Simulation summary

| Compound | Case | Theory | Remark | Harmonic vibrational wavenumber ν̃ [cm-1] |
|---|---|---|---|---|
| low-cristobalite SiO2(101) (single-silanol coverage: 4.9 nm⁻²) | band of the bend of OH bonded to Si (mixed with the Si-O stretch of OH bonded to Si; motion of the slab's own bonds; the 3rd highest in wavenumber of 3 such; one mode per cell) at the reacting site after the step O-H* + Mo(NtBu)2(NMe2)2 → O-Mo(NtBu)2(NMe2)* + HNMe2, cell area 1.6 nm² | PBEsol | such values missed their lab check in r2SCAN+rVV10; the product may have lower forms | 876 |